With DFT-PBEsol, we obtain for O4 Si1 Ti1 (F4̄3m, #216) (at 1.5 GPa) a unit cell dimension a of 7.856 angstrom, a ρ_calc of 1.917 g/cc, an average nearest-neighbor distance ⟨dNN⟩ of 1.644 angstrom and an average distance from the Ti site to its 4 nearest neighbors of 1.786 angstrom.